DFT results

ordered Na$_{0.75}$Li$_{0.25}$Se [#38] | r²SCAN | atomic volume: 28.2 Å^3/atom
La$_{2}$SSe$_{2}$ [#12] | r²SCAN | atomic volume: 33.7 Å^3/atom